First-principles data

compound; symmetry; case; theory; remark; vacuum work function [eV]
Sr3NiAu; C2/m, No. 12; (110) surface, 12.0 Å film; BEEF-vdW; -; 2.78
Y3AsS2; P-3m1; (10-10) surface, 3.4 Å film; r2SCAN+rVV10; doubtful; 4.34
Nb2Au; P4/nmm, No. 129; (100) surface, 8.4 Å film; r2SCAN; -; 3.71
YCoAl2; Cmcm; (001) surface, 10.5 Å film; r2SCAN; -; 4.03